DFT results

A vacancy of O next to interstitial H in hexagonal La2O3 [P-3m1] (charge -2, spin 3/2, on the O site with 4 La at a mean 2.39 Å, about C3v symmetry, nucleus: O with 6 La at 2.68 to 2.83 Å, 6.52 Å from the atom with the most spin, mean of 3 alike) was studied in HSE06 (remark: the ground state is unsure), where its ¹⁷O principal hyperfine coupling constant (smallest in magnitude) equals -1.65 MHz, its ¹⁷O A-tensor eigenvalue of intermediate magnitude equals -1.74 MHz, its ¹⁷O A-tensor eigenvalue of largest magnitude equals -2.65 MHz and its core-polarization contribution to the ¹⁷O isotropic hyperfine coupling constant equals 0.20 MHz.
Within PBEsol, the band of the symmetric Si-C stretch of CH3 bonded to Si (mixed with the skeletal bend at Al bonded to six O; one mode per cell) at the reacting site after the step O-H* + SiMe3Cl → O-SiMe3* + HCl on hydroxylated α-Al2O3(0001), with 15.3 bridging OH per nm² (1.4 nm² cell) (remark: such values missed their lab check in r2SCAN+rVV10; the product may have lower forms; less sure, as it couples to atoms that were held) is found to have a harmonic frequency of 628 cm-1.
Within ωB97M-V//ωB97X-D3(BJ), dissociative electron capture by gaseous SiCl3Br to give SiCl2Br + Cl⁻ (remark: not checked against measurements) is found to have a thermochemical threshold E_th(0 K) of 1.09 eV.
the breaking of the Si-N bond by H2F3⁻(aq) in SiN_x modeled as the cluster Si(OH)3-NH2 (3 further explicit waters, etchant at 1 mol/L, associative path) was studied in PBE0-D3(BJ)/SMD//B3LYP-D4 (remark: this method missed its lab check; ωB97M-V's Si-N barriers are far below those from measured etch rates), where its ΔG‡(25 °C, largest rise from reactants or any earlier minimum) equals 28.9 kJ mol⁻¹ and its log10(k_Eyring/s⁻¹) per bond at 25 °C with 1 mol/L etchant equals 7.7.
Within LAK on r²SCAN geometries, an O atom (bonded to 1 Ga and 3 Zn at 1.84 to 2.10 Å) in a-InGaZnO4 (cooling rate 3 K/ps) (defect-free, quenched sample 3) (remark: such values missed their lab check; a learned potential made the glass) is found to have a ¹⁷O QCC (C_Q) of -2.65 MHz.
the gas-phase dissociative ionization e⁻ + SiMe3(NHtBu) → SiMe2(NHtBu)⁺ + CH3 + 2 e⁻ was studied in r²SCAN-D4//ωB97X-D3(BJ) (remark: not checked against measurements), where its thermochemical threshold E_th(0 K) equals 9.03 eV.
Within r2SCAN, an ordered alloy with Ga substituting for 1 of 4 In atoms in indium phosphide [F-43m] (neutral In3GaP4 cell of symmetry P-43m, in tension along [111], other stresses relaxed) is found to have an ε_trans (⊥ load, ⊥ [1-10]) at ε_axial = +1% of -0.2 %, an ε_trans (⊥ load, ⊥ [1-10]) at ε_axial = +2.5% of -0.5 %, an ε_trans (⊥ load, ⊥ [1-10]) at ε_axial = +5% of -0.9 %, an ε_trans (⊥ load, ⊥ [1-10]) at ε_axial = +7.5% of -1.3 %, an ε_trans (⊥ load, ⊥ [1-10]) at ε_axial = +10% of -1.6 % and an ε_trans (⊥ load, ⊥ [1-10]) at ε_axial = +12.5% of -1.8 %.
wz-AlN:Mg,V with 33.3% Mg and 16.7% V as percentages of all cation sites (stress-free, one quasi-random Al24Mg16V8N48 cell) was studied in r2SCAN (remark: the same calculation in r2SCAN+rVV10 missed its lab check; functionals disagree widely), where its k_t² equals 13.9 %.
Within PBE0-D3(BJ)//ωB97X-D3(BJ), the gas-phase dissociative ionization e⁻ + MoO2Cl(OEt) → MoOCl(OEt) + O⁺ + 2 e⁻ (remark: not checked against measurements) is found to have a thermochemical threshold E_th(0 K) of 19.95 eV.
Within transition-state theory on rev-vdW-DF2//r²SCAN+rVV10, tetrakis(dimethylamido)hafnium adsorbed on hydroxylated (-111) surface of monoclinic ZrO2, with 4.5 bridging OH groups per nm² (1.33 nm² cell) (remark: not checked against measurements; includes a rearrangement of the surface) is found to have an activation energy for molecular desorption from the Arrhenius equation at 250 °C of 2.20 eV, a 150 °C rate constant for desorption as the intact molecule, as log10(k/s⁻¹) of -1.0, a 250 °C rate constant for desorption as the intact molecule, as log10(k/s⁻¹) of 4.0, a 350 °C rate constant for desorption as the intact molecule, as log10(k/s⁻¹) of 7.4 and a 450 °C rate constant for desorption as the intact molecule, as log10(k/s⁻¹) of 9.9.
The N_{i}–Te_{Si} center in diamond cubic silicon [Fd-3m] (charge +1, atom: Si with 3 Si at 2.34 to 2.36 Å and 1 Te at 2.60 Å, 2.6 Å from the defect) was studied in PBEsol ΔSCF on r²SCAN geometries (remark: such values missed their lab check; one k-point can split like atoms by about 0.3 eV; the frozen core may make Si's shifts 10 to 20% too large), where its Si 2p core-level shift (CLS) referenced to the ideal bulk crystal equals 0.80 eV.
a single copper adatom at a close-packed step of W(110) was studied in PBEsol (remark: the same calculation in r2SCAN+rVV10 missed its lab check on barriers), where its migration barrier on the upper terrace, by hopping equals 0.312 eV, its energy barrier for hops parallel to the step, at its lower edge equals 0.384 eV, its E_hop for descent over the step (from the upper edge) equals 0.515 eV and its ESB for a descending hop (descent transition state relative to terrace transition state) equals 0.303 eV.
Within PBEsol on HSE06 geometries, P_{Hf} in monoclinic hafnium oxide [P21/c] (charge 0, spin 1/2, about C1 symmetry, nucleus: O with 3 Hf at 2.08 to 2.14 Å, 2.8 Å from the atom with the most spin) (remark: this charge is never the stable one) is found to have an isotropic ¹⁷O HFCC of -22.7 MHz, an anisotropic part b of the ¹⁷O hyperfine interaction (A∥ = a_iso + 2b) of -7.65 MHz, a C_Q(¹⁷O) of 0.55 MHz and a local spin population from Voronoi analysis of 0.056 electrons.
the Al + Hg system (two neutral atoms in free space) (lowest electronic state found, classical scattering by the repulsive part of the potential, by centre-of-mass energy) was studied in scalar-relativistic Hartree-Fock (remark: not checked against measurements), where its diffusion cross-section Q⁽¹⁾ at E = 100 eV equals 4.10 Å², its diffusion cross-section Q⁽¹⁾ at E = 300 eV equals 2.53 Å², its diffusion cross-section Q⁽¹⁾ at E = 1000 eV equals 1.30 Å² and its diffusion cross-section Q⁽¹⁾ at E = 3000 eV equals 0.653 Å².
Within PBEsol ΔSCF on HSE06 geometries, an O atom (bonded to 1 Si at 1.61 Å and 1 Zr at 2.06 Å with an angle of 122°; 2.5 Å from the defect's centre; 0.5 Å into the amorphous SiO2 from the interface) at an O vacancy (charge -2; 1.8 Å into the orthorhombic Hf0.5Zr0.5O2 from the interface) in a stack of o-Hf0.5Zr0.5O2(100)/a-SiO2 heterostructure (remark: atoms' shifts narrowly missed their lab check; one small model of the interface; the alloy is an ordered stand-in; includes this model's interface dipole) is found to have a core-level O 1s binding-energy shift (relative to the mean line inside the orthorhombic Hf0.5Zr0.5O2 without the defect) of -0.78 eV, an initial-state part of the O 1s shift (relative to the mean line inside the orthorhombic Hf0.5Zr0.5O2 without the defect) of -1.26 eV and a final-state contribution to the O 1s core-level shift relative to the average line inside defect-free orthorhombic Hf0.5Zr0.5O2 of 0.48 eV.
Within LDA, Ruddlesden-Popper Sr3Ti2O7 with 2 Sr replaced by Ca per 2 formula units (lowest arrangement found, stress-free, space group Cc, the ideal Ruddlesden-Popper cell's axes a ≤ b) (remark: the same calculation in r2SCAN+rVV10 missed its lab check; the cell is polar, so this may be a frozen ferroelectric's response) is found to have a frequency of the a-polarised soft phonon of 152 cm-1, a frequency of the b-polarised soft phonon of 152 cm-1, a soft phonon frequency for polarization along c of 236 cm-1, a soft-mode fraction of the ionic dielectric constant along a of 0.11, a b-axis soft-mode contribution normalized to the b-axis ionic dielectric constant of 0.11 and a Δε_soft/ε_ion along c of 0.11.
Within HSE06, F_{O} in cubic magnesium oxide [Fm-3m] (charge +1) is found to have an isotropic on-site force constant of F of 5.8 eV/Å².
the 8-formula-unit SrTiO3 perovskite supercell with 3 Hf substituted for Ti (one quasi-random cell, stress-free, space group P1, pseudocubic axes a ≤ b ≤ c) was studied in LDA (remark: the same calculation in PBEsol on the r2SCAN+rVV10 structure missed its lab check), where its electronic dielectric constant along a equals 5.41, its optical dielectric constant along the b axis equals 5.42 and its high-frequency dielectric constant along c equals 5.45.
the gas-phase ion-pair formation e⁻ + SiH2(NsBu2) → SiH(NsBu2)⁺ + H⁻ + e⁻ was studied in PBE0-D3(BJ)//ωB97X-D3(BJ) (remark: not checked against measurements), where its thermochemical threshold E_th(0 K) equals 8.92 eV.
The H_{i}–V_{O} center in B4 zinc oxide (net spin 0 μB at charge +3 and 1 μB at charge +2, in a metastable form at charge +2) was studied in DD-r²SCAN + one-dimensional multiphonon theory with HSE06 coupling (remark: one charge is never the lowest (negative U); the pair isn't bound at some charges; from an extrapolated curve; near or past the s-wave limit, so it only shows fast capture; such values missed their lab check badly, and real capture can be far faster), where its electron trapping cross-section at 300 K, direct multiphonon mechanism, trap charge +3 before capture equals 2.6e-11 cm².
Within PBE0-D3(BJ)//ωB97X-D3(BJ), bond scission in a free Si(CF3)F2 molecule to form SiF2 and CF3 (remark: not checked against measurements) is found to have a bond dissociation energy at 0 K of 1.48 eV.
Within r²SCAN+rVV10, polar orthorhombic (Pca21) Hf0.5Zr0.5O2 with Mg on 6.25% of the cation sites and compensating vacancies on 3.12% of the O sites (stress-free, one quasi-random Hf15Zr15Mg2O62 cell) is found to have a density (ρ) of 7.895 g cm⁻³ and an effective polar phonon frequency of 300 cm-1.
The reaction Ru(tmm)(CO)3 → Ru(tmm)(CO)2* + CO (Ru(tmm)(CO)3 = tricarbonyl(trimethylenemethane)ruthenium) at a full inhibitor layer of methanesulfonic acid (bound by MeSO3H + OH* → CH3SO3* + H2O; 3.4 per nm²), less one molecule per cell, on a-SiO2 with a surface OH coverage of 4.1 per nm² (1.45 nm² cell) was studied in r²SCAN+rVV10 (remark: not checked against measurements; a product has no bond to the surface, and might desorb; one patch of a glass that a learned potential made; the slab has a lower form), where its E(adsorbed products) − E(separated reactants) equals 1.05 eV and its ΔE_r for non-interacting reactants going to non-interacting products equals 1.31 eV.
W_S defect in a free-standing 2H-MoS2 monolayer was studied in r²SCAN+rVV10 (remark: such values missed their lab check), where its E(2+/1+) - E_VBM equals -0.57 eV, its E_CBM - E(2+/1+) equals 2.34 eV, its vacuum-referenced (+2/+1) charge transition level equals -6.73 eV, its E(1+/0) - E_VBM equals 0.77 eV, its E_CBM - E(1+/0) equals 1.00 eV and its vacuum-referenced (+1/0) charge transition level equals -5.39 eV.
Within LAK on r²SCAN geometries, an In atom (neighbours O at 2.16, 2.16, 2.19, 2.22, 2.24 and 2.31 Å; nearest metal Zn at 3.06 Å; 3.88 Å from the defect) at interstitial H (charge 0; as H on metal; nearest metals Zn at 1.7 Å, Zn at 1.7 Å, In at 2.8 Å, Zn at 3.0 Å and In at 3.0 Å) in In-Zn-O in the amorphous phase (In:Zn at. ratio 1:5) (remark: a learned potential made the glass; the structure isn't a minimum in HSE06; the isotropic part lacks core polarization; this form is never the stable one in HSE06) is found to have an isotropic ¹¹⁵In HFCC of -52.2 MHz, a weakest principal hyperfine coupling to the indium-115 nucleus of -50.6 MHz, a ¹¹⁵In hyperfine coupling tensor principal component (intermediate in magnitude) of -51.4 MHz and a ¹¹⁵In HFCC (largest-magnitude principal component) of -54.5 MHz.
Within ωB97M-V//ωB97X-D3(BJ), the prereaction complex for MoO2Br2(g) + HOSiH2OSiH2OH(g) → MoO2(OSiH2OSiH2OH)Br(g) + HBr(g) (singlet; second reactant: a molecular model of a pair of neighbouring silanols; surface modeled: silica) (remark: not checked against measurements) is found to have an enthalpy change from the free reactants at 298 K of -73.1 kJ mol⁻¹.
Within r²SCAN on r²SCAN+rVV10 geometries, a surface Ru atom (bonded to 2 H and 9 Ru, and to Si of the adsorbate; 1.0 Å below the adsorbate-free surface's top heavy atom) beside reacted SiH3Cl (split into ClHSi (on O and Ru) and 2 × H (on Ru)) on O-precovered Ru(0001) (0.25 ML, hcp sites, 2×2) (coverage 0.99 per nm²) (remark: other products may be lower) is found to have a ground-state Bader charge of Ru of -0.22 e and a final-state Bader charge of Ru, including the core-hole charge of -0.51 e.
Within r²SCAN with semicore states, an O atom (bonded to 2 In and 1 Zn at 1.93 to 2.09 Å) in amorphous phase of In-Ga-Zn-O with 3:1:2 cation stoichiometry (defect-free, quenched sample 2) (remark: such values missed their lab check; a learned potential made the glass) is found to have a ¹⁷O QCC (C_Q) of 5.15 MHz.
gas-phase bond cleavage in NbOCl3⁻ yielding NbCl3 + O⁻ was studied in ωB97M-V//ωB97X-D3(BJ) (remark: not checked against measurements; unsure, as CCSD(T) disagrees), where its ΔE_diss(0 K) equals 8.16 eV.
Within RPBE//rev-vdW-DF2, transfer of one I atom from adsorbed cyclo[CH(SiI3)CHCHCHCH] to the surface, giving cyclo[CH(SiI2)CHCHCHCH]*, on the silicon-terminated (10-12) facet of TaSi2 (remark: the reactant is unbound in this method, so this means little) is found to have a reaction barrier measured from the adsorbed reactant of 1.28 eV.
gaseous Ga(C14H28NSi3)(Et)2 (C14H28NSi3 has SMILES C[Si](C)(C)[C-]([Si](C)(C)C)[Si](C)(C)c1ccccn1) (from the crystal with space group P-1, 2 formula units per primitive cell, hypothetical packing copied from the Al analogue) was studied in rev-vdW-DF2, where its dipole moment equals 5.00 D, its mean bond length ⟨d(Ga–N)⟩ equals 2.118 Å and its mean bond length ⟨d(Ga–C)⟩ equals 2.035 Å.
substitutional Si on the Ta site in amorphous Ta4N (mean over sites) was studied in r2SCAN (remark: a learned potential made the glass), where its electrons lost by Si according to Bader charge analysis equals -0.74 e, its atoms-in-molecules (AIM) volume of Si equals 17.4 Å^3, its magnetic moment of the silicon atom, m(Si) equals 0.0 μB and its nearest-neighbor distance of Si equals 2.42 Å.